HSE06 hybrid DFT predicts that N_i in ordered Hf0.5Zr0.5O2 [Pc] (overall spin moment 1 μB when the defect charge is +2, 0 μB when it is +1, metastable arrangement when it is +1) (remark: the host also self-traps holes; such energies were too low in their lab check) has a vertical emission energy for radiative hole capture at charge state +1 of 0.09 eV and a vertical absorption energy for exciting a valence band electron to the defect at charge +2 of 3.33 eV.
HISS predicts that a Fe_Ga-H_i pair in hexagonal GaN (overall spin moment 5 μB when the defect charge is +1, 4 μB when it is 0, metastable arrangement when it is 0) (remark: a lower electronic state was found; such values missed their lab check) has a vertical optical emission energy, conduction band to defect, charge +1 before capture of 1.44 eV, a vertical photoionization energy for electron emission from charge state 0 of 3.23 eV, a vertical emission energy for radiative hole capture at charge state 0 of 0.83 eV and a vertical absorption energy for exciting a valence band electron to the defect at charge +1 of 2.62 eV.
r2SCAN meta-GGA gives Pb_Zn in zincblende ZnS (total magnetic moment 0 μB for q = +2 and 1 μB for q = +1) (remark: such energies were too low in their lab check) a vertical optical emission energy, conduction band to defect, charge +2 before capture of 2.09 eV and a vertical absorption energy for exciting a valence band electron to the defect at charge +2 of 0.62 eV.
DD-r²SCAN gives a C_O-F_O pair in quartz (SiO2) [P3221] (total magnetic moment 1 μB for q = 0 and 0 μB for q = -1) (remark: such values missed their lab check) a vertical optical emission energy, conduction band to defect, charge 0 before capture of 2.99 eV, a vertical photoionization energy for electron emission from charge state -1 of 5.48 eV, a vertical emission energy for radiative hole capture at charge state -1 of 5.10 eV and a vertical absorption energy for exciting a valence band electron to the defect at charge 0 of 7.59 eV.